First-principles data

the reaction Ir(hfac)(CO)2(g) + 15/4 O2(g) → Ir(s) + 3 CF2O(g) + 4 CO2(g) + 1/2 H2O(g), hfac: hexafluoroacetylacetonate by RPBE//rev-vdW-DF2 (remark: this method missed its lab check, putting depositions too far uphill) → electronic reaction energy ΔE$_{r}$ -16.23 eV, reaction Gibbs energy at 200 °C with all gaseous species at partial pressures of 1 bar -18.21 eV, reaction Gibbs energy at 300 °C with all gaseous species at partial pressures of 1 bar -18.61 eV, reaction Gibbs energy at 400 °C with all gaseous species at partial pressures of 1 bar -19.01 eV